Simulation summary

When Al on Si's site in ZrSiO4 (I41/amd) (charge 0, spin 1/2, about Cs symmetry, nucleus: Zr with 8 O at 2.10 to 2.36 Å, 2.36 Å from the atom with the most spin) is calculated with HSE (remark: a lower, rearranged state exists), the quadrupole interaction constant eQV_zz/h for zirconium-91 is -22.0 MHz, the asymmetry parameter η is 0.10, the ∫(ρ↑ − ρ↓) dV over the atom's Voronoi cell is -0.010 electrons, the PAW-sphere s spin population of the atom is -0.002 electrons, the p-orbital spin population in the atom's PAW sphere is -0.001 electrons and the N_d↑ − N_d↓ in the atom's PAW sphere is -0.007 electrons.
We ran r2SCAN+rVV10 on the reaction Al-O + H2 → Al-H + H-O of one molecule with one Al-O bond in amorphous Zr₂Al₂O₇ network (FS, typical bond of 1.73 Å, Al bonded to 4 O, leaving O to 2 Al and 1 Zr at 117° and 130° to it) (remark: a learned potential made the glass; the attacked bond doesn't fully break) and found that its Al···O separation of the attacked centre and the leaving atom is 1.88 angstrom, its Al(attacked)–H(attacking, from the molecule) distance is 1.65 angstrom, its H(attacking)–H(transferred) distance is 3.35 angstrom and its leaving O–transferred H separation is 0.98 angstrom.
We ran r²SCAN on an O atom (bonded to 1 In, 1 Ga and 1 Zn at 1.80 to 2.12 Å) in In-Ga-Zn oxide (amorphous, 1:4:1 metal atomic ratio) (defect-free quenched configuration #3) (remark: such values missed their lab check; a learned potential made the glass) and found that its ¹⁷O quadrupolar coupling constant C_Q is 5.46 MHz and its electric field gradient asymmetry parameter is 0.42.
We ran r²SCAN on Ni₂Al₃(101̄0) surface (P3̄m1) (D513 structure, 17.3 Å slab, cut between atomic planes 1.16 Å apart, with Al outermost on one side and Ni and Al on the other, reconstructed in a cell of 6.30 × 6.30 Å at 101°, on the side cut with Al outermost, for the Al atom 2.30 Å below the outermost atom) and found that its Bader charge is 1.72 e and its shortest Al-Ni interatomic distance is 2.422 angstrom.
We ran HISS on Ti replacing Si near the interface of Si₄O₅N₂ on Si(001) (distance to interface 2 = 1.5 Å, in a-Si₄O₅N₂, nearest neighbors 1 × N, 3 × O) (remark: one site in one model; one charge is only metastable; the same calculation in HSE06 missed its lab check) and found that its ε(0/-1) − E_VBM, Si is 1.85 eV.
When the band of the Si-O stretch of OH bonded to Si and Zr (one mode per cell) at the reacting site before the step Zr-O-H* + Hf(NMe2)4 → Zr-O-Hf(NMe2)3* + HNMe2 (earlier: ZrCl4 binds at O-H and loses Cl as HCl, then H2O replaces the grafted group's Cl with OH, releasing HCl (three times)) on α-cristobalite SiO2(101) with 4.9 single silanols per nm² (1.6 nm² cell) is calculated with r2SCAN+rVV10 (remark: not checked against measurements), the absolute IR intensity A per cell (E-field perpendicular to the surface) is 40 km/mol.
We ran optB86b-vdW on r2SCAN geometries on a nickel atom occupying a titanium lattice site (Ni_Ti) in Ti₂CN (I4₁/amd) (alloy with ordered site occupancies) (remark: not checked against measurements) and found that its solution energy of Ni relative to bulk Ni and bulk Ti is 5.05 eV.
We ran optB88-vdW//rev-vdW-DF2 on the reaction Ru(cymene)(tmm)* → Ru(tmm)* + cymene* on Ru(0001) precovered with 3.8 NH per nm² (1.59 nm² cell, cymene: p-cymene, tmm: trimethylenemethane) (remark: the same calculation in rev-vdW-DF2 missed its lab check on clean surfaces' barriers; the path may rise further; only an estimate, as no saddle converged) and found that its activation barrier relative to the adsorbed reactant is 1.18 eV.
We ran RPBE ΔSCF on r2SCAN+rVV10 geometries on an I atom (bonded to Si, and to 2 Ni of the surface) of intact adsorbed SiI4 on bare NiSi(010), in the setting Pnma, whose b is the shortest axis (coverage 0.89 per nm²) (remark: its lab check passed, but had no case like this; the thin slab distorts; the surface is metastable, as it has a lower form; partly dissociated, with a bond stretched by over 18%; at best metastable, as a reacted form is lower) and found that its E_B(I 3d5/2) (E_F = 0, calibrated to one experimental line) is 619.52 eV.
When silicon carbide (SiC) (P6₃mc) (6H phase, stretched in the [21̄1̄0] direction, transverse and shear stresses relaxed) is calculated with r²SCAN, the ΔV/V_0 at 30% tensile strain is 16.6 %, the ΔV/V_0 at 32.5% tensile strain is 17.1 %, the ΔV/V_0 at 35% tensile strain is 17.6 % and the ΔV/V_0 at 37.5% tensile strain is 18.2 %.
When substitutional Ni on W sites at the (114)[11̄0] symmetric tilt grain boundary of C11b-WSi₂ (Γ = 1/0.82 atoms/nm²) is calculated with RPBE (remark: not checked against measurements), the Δ(2γ_int) per solute atom in the Rice-Wang model, solute at its most stable site on either fracture surface (negative = embrittling) is -0.61 eV.
When a chromium atom occupying an aluminum lattice site (Cr_Al) in wurtzite aluminum nitride (P6₃mc) (charge 0, spin 3/2, about Cs symmetry, nucleus: Al with 4 N at 1.88 to 1.90 Å, 3.03 Å from the atom with the most spin, mean of 2 alike) is calculated with r2SCAN on HSE06 geometries (remark: the isotropic part lacks core polarization), the isotropic ²⁷Al HFCC is 4.28 MHz and the ²⁷Al anisotropic hyperfine constant b (A∥ = a + 2b) is 0.76 MHz.
We ran RPBE + transition-state theory with a kT/h prefactor on a Si₂Ge-back-bonded Ge dangling bond near the interface of SiO₂ with strain-free Si₀.₅Ge₀.₅(001) (0.5 Å into the Si0.5Ge0.5 from interface 2, total charge 0, reaction: Ge-H + H′2 → Ge-H′ + HH′) (remark: one path at one site in one model; the same calculation in HSE06 missed its lab check) and found that its log10 of the ZPE-corrected forward rate constant in s⁻¹ at 125 °C is -11.1, its log10 of the ZPE-corrected forward rate constant in s⁻¹ at 400 °C is -1.1, its log10(k_rev/s⁻¹) with zero-point energy correction at 125 °C is -11.0 and its log10(k_rev/s⁻¹) with zero-point energy correction at 400 °C is -1.0.
When one CO2 molecule in amorphous GeS₂ network is calculated with r2SCAN+rVV10 (remark: not checked against measurements; a learned potential made the glass; in some cells the barrier is only a lower bound for its path), the median activation energy of permeability for 5 model cells (peak of the lowest-barrier path across the glass, gas-phase reference) is 0.28 eV and the E_top − E_gas for permeation, ZPE included (highest point of the easiest path through the glass above the free-gas level, 5-cell median) is 0.30 eV.
We ran HSE on a magnesium atom occupying a hafnium lattice site complexed with a niobium atom occupying a hafnium lattice site (Mg_Hf–Nb_Hf) in baddeleyite-type hafnium oxide (charge -2, spin 1/2, about C1 symmetry, nucleus: O with 1 Nb at 1.92 Å, 1 Mg at 2.05 Å and 1 Hf at 2.08 Å, 1.92 Å from the atom with the most spin) and found that its smallest-magnitude principal value of the ¹⁷O hyperfine tensor is 6.67 MHz, its ¹⁷O A-tensor eigenvalue of intermediate magnitude is -8.67 MHz, its largest-magnitude principal value of the ¹⁷O hyperfine tensor is 12.2 MHz and its A_iso^core(¹⁷O) is 0.92 MHz.
When the reactant complex of the gas-phase abstraction Ti(CH3)2Cp2 + OH → Ti(CH2)(CH3)Cp2 + H2O (S = 1/2) is calculated with PW6B95-D3(BJ)//ωB97X-D3(BJ) (remark: not checked against measurements), the relative enthalpy at 298 K (vs. separated reactants) is -11.0 kJ/mol.
When a Zn atom (bonded to 4 O at 1.94 to 2.07 Å) in a-InZnO (In:Zn = 2:1) (defect-free quenched configuration #3) is calculated with HSE06 on r2SCAN geometries (remark: such values missed their lab check; a learned potential made the glass), the ⁶⁷Zn NQCC (C_Q) is 9.7 MHz.
When a zinc atom occupying a gallium lattice site complexed with hydrogen in an interstitial position (Zn_Ga–Hᵢ) in cubic gallium arsenide (charge 0, atom: As with 1 H at 1.52 Å and 3 Ga at 2.46 Å, 1.5 Å from the defect) is calculated with HSE06 ΔSCF on r2SCAN geometries (remark: such values missed their lab check; one k-point can split like atoms by about 0.3 eV), the As 3d core-level shift relative to the perfect crystal is 0.58 eV.
When the Si-Si bond of Si(OH)₂-Si on an edge of an H-terminated ten-atom silicon cluster (a (100) surface model), oxidized by H₂O₂ in the presence of F⁻ in water (stepwise oxidation mechanism, with 3 additional explicit waters, etchant as a preformed complex at 1 M) is calculated with LC-ωPBE-D3(BJ)/SMD//B3LYP-D4 (remark: this method missed its lab check), the activation free energy at 25 °C (largest rise from the reactants or any earlier minimum) is 108.5 kJ/mol and the lg(k/s⁻¹) per bond from Eyring theory at 25 °C and c(preassociated etchant) = 1 mol/L is -6.2.
We ran HSE06-D3//r2SCAN+rVV10 on RuCp2 adsorbed on bare rutile GeO2(110) (molecularly adsorbed at 0.93 per nm²) (remark: not checked against measurements; depends on the slab's thickness) and found that its E_ads (negative for stable adsorption) is -1.11 eV.
When the etch step *OH + *OH → *O + H2O(g) (H2O forming from OH and a neighbouring OH; once the site has reacted with 2 HCl) on bare bixbyite In2O3(111) (1.78 nm² cell) is calculated with rev-vdW-DF2//r2SCAN+rVV10 (remark: not checked against measurements; a better way to the gas may need less; the initial surface may have a lower form), the effective barrier (largest energy rise from an earlier to a later state along the pathway, including desorption) is 2.48 eV.
When the reaction Me-amd* → CH3CNCH3* + CH3N* on Sc/Si-terminated ScSi(010) (axes c < a < b) (Me-amd: N,N'-dimethylacetamidinate) is calculated with optB88-vdW//rev-vdW-DF2 (remark: not checked against measurements), the energy change of the surface reaction, each species adsorbed on its own is 0.73 eV.
When H interstitial in an amorphous In-Sn mixed oxide (In:Sn = 9:1 by moles of metal) (N = 153 atoms, sample 6) is calculated with HSE06 (relaxed in HSE06) (remark: a learned potential made the glass; the activation energy is too high, to judge by measurements on In-Ga-Zn oxides), the long-range diffusion barrier relative to the most stable site, q = +1 is 1.48 eV.
When the F-43m InSb host with zinc incorporated at 6.25% of the indium lattice positions (9.0×10²⁰ cm⁻³) (periodically arranged neutral impurities, cell dimensions from r2SCAN+rVV10 for the undoped crystal, no spin-orbit interaction) is calculated with TASK on r2SCAN geometries (remark: not checked against measurements), the E_V − E_F is 0.315 eV and the conduction band minimum relative to the Fermi level is 0.747 eV.